Calculated properties

1. bare Ni(111) surface, surface Ni atom (bonded to 2 H and 9 Ni; 0.1 Å above the adsorbate-free surface's top heavy atom) beside the adsorbed product of the step H2 → H* + H* (H2 dissociates at a bond to H), at a coverage of 1.20/nm²: r²SCAN ΔSCF on r²SCAN+rVV10 geometries (remark: the product may have lower forms; about the mean of a spin-split line) Ni 2p3/2 core-level shift with respect to the substrate line -0.06 eV, initial-state contribution to the substrate-referenced nickel 2p3/2 binding-energy shift -0.41 eV, Ni 2p3/2 final-state shift vs. the substrate line 0.35 eV